First-principles data

Ba₂O₅Sc₂ (space group P4/mmm) (pressure: 3 GPa) was studied in MS2 (remark: doubtful), where its hole eff. mass (directional harmonic avg.) equals 1.118 m_e.
Within mBJ, M'-type LuO₄Ta (-2% (100) biaxial strain) (remark: doubtful) is found to have a hole eff. mass (directional harmonic avg.) of 3.149 m_e.
Within optB88-vdW, C9H11ClN2O (space group P-1) (at 1.5 GPa) (remark: doubtful) is found to have a hole eff. mass (directional harmonic avg.) of 1.729 m_e.
Within r2SCAN meta-GGA, Ba₂BiLuO₆ (space group C2/m) (remark: doubtful) is found to have a hole eff. mass (directional harmonic avg.) of 1.031 m_e.